Computed values

* HfCu2Tl2S4 (space group C2/m, #12): r2SCAN (remark: doubtful) electron band mass 0.46 m_0
* Sn2RbKS3 (space group R-3m, #166): SCAN electron band mass 0.27 m_0
* Na6H2ClF3 (space group Cm, #8): HSEsol electron band mass 0.52 m_0
* SnAgYTe3 (space group P21/m, #11): HISS+SOC electron band mass 0.26 m_0
* Ag3AuAl4S2Te6 (space group P1): PBEsol electron band mass 0.11 m_0
* BiScSb2Se6 (space group Cm, #8), freestanding sheet, 2L: HISS electron band mass 0.20 m_0
* CaRb2H4 (space group I4/mmm, #139): AK13 (remark: doubtful) electron band mass 1.74 m_0
* CsRbMg2P2 (space group P4mm): HSE06 electron band mass 0.21 m_0
* PbSnLa4O10 (space group P2/m, #10): HISS electron band mass 0.50 m_0
* BiIr2SbSe2 (space group P21, #4): rSCAN electron band mass 0.28 m_0
* SnO2 (space group P-3m1, #164), freestanding sheet, 3L: rev-vdW-DF2 electron band mass 0.28 m_0
* In2Zn4AsPN8 (space group Pm, #6): r2SCAN electron band mass 0.21 m_0
* Al2BiBO6 (space group C2, #5): LDA electron band mass 0.88 m_0
* MgKSbBr2Cl4 (space group C2, #5): r2SCAN (remark: doubtful) electron band mass 1.31 m_0
* ZnCd2SeTe2 (space group Cm, #8): r2SCAN electron band mass 0.10 m_0
* Al4PAs2Sb (space group I-4): SCAN electron band mass 0.28 m_0
* ZrGeSeTe3 (space group Cmc21, #36): r2SCAN+D3(BJ)-ATM electron band mass 0.46 m_0
* Tl2O (space group R-3m, #166), freestanding sheet, 4L: r2SCAN+rVV10 electron band mass 0.35 m_0
* MnAgBr3 (space group C2/m, #12): PBEsol electron band mass 1.37 m_0
* Bi2Pb2AsPO10 (space group P1, #1): HSE06 electron band mass 0.66 m_0
* SiBiTe3 (space group P-31m, #162): HSEsol electron band mass 0.25 m_0
* Mg2SnSiAs4 (space group I-4): MGGAC electron band mass 0.48 m_0
* TlMgCsCl6 (space group P312, #149): HLE16 electron band mass 2.37 m_0
* HfSSe (space group C2/m, #12), freestanding sheet, 3L: rVV10 electron band mass 0.36 m_0
* ordered In0.875Ga0.125Se (space group Cm, #8), freestanding sheet, 1 ML: r2SCAN+D3(BJ)-ATM electron band mass 0.19 m_0
* CdBr2 (space group R-3m, #166), freestanding sheet, 4L: r2SCAN+rVV10 electron band mass 0.29 m_0
* Hg3ZnBeTe5 (space group P1, #1): r2SCAN electron band mass 0.06 m_0
* MnTl2SiSe4 (space group I-42m, #121): r2SCAN+rVV10 (remark: not the ground state) electron band mass 0.31 m_0
* Ir4P3N5 (space group P1): PBEsol (remark: doubtful) electron band mass 1.62 m_0
* Hf4Y3LaO14 (space group R-3m, #166): r2SCAN electron band mass 0.67 m_0
* PtSn4S10 (space group C2/m, #12), freestanding sheet, 2L: rev-vdW-DF2 (remark: doubtful) electron band mass 0.52 m_0
* Bi2Sb4Se3Te6 (space group Cm, #8), freestanding sheet, 1 ML: r2SCAN+D3(BJ)-ATM electron band mass 0.11 m_0